Computed values

A pair made of a Fe substitutional on Ga and a missing N atom in gallium(III) nitride (GaN) (net magnetization 5 μB (q = +3), 4 μB (q = +2), metastable geometry for q = +2) was studied in DD-r2SCAN + one-dimensional multiphonon theory with HSE06 coupling (remark: other routes probably dominate; the repulsion is overstated; such values missed their lab check badly, and real capture can be far faster), where its direct MPE hole capture cross section at 300 K (initial charge +2) equals 1.6e-21 cm².
Within r2SCAN + one-dimensional multiphonon theory with HSE06 coupling, interstitial Cu in α-aluminium oxide (R-3c) (net magnetization 1 μB (q = 0), 0 μB (q = -1), metastable geometry for q = 0) (remark: one charge is never the lowest (negative U); one vibration describes it poorly; from an extrapolated curve; near or past the s-wave limit, so it only shows fast capture; such values missed their lab check badly, and real capture can be far faster) is found to have an electron capture cross section by direct multiphonon emission at 300 K for the defect in charge state 0 of 1.1e-13 cm².